formula & system & method & remark & shortest adsorbate–surface N–Hf distance [Å] & largest Δd(Si-N) on adsorption [Å] & largest Δd(C-N) on adsorption [Å] & largest Δd(Si-C) on adsorption [Å] \\
\hline
SiMe3(NMe2) adsorbed on amorphous HfO2 with 6.7 OH per nm² & coverage 0.84 per nm², intact & r2SCAN+rVV10 & one small patch, and a learned potential made the glass & 2.67 & 0.071 & 0.028 & -0.012 \\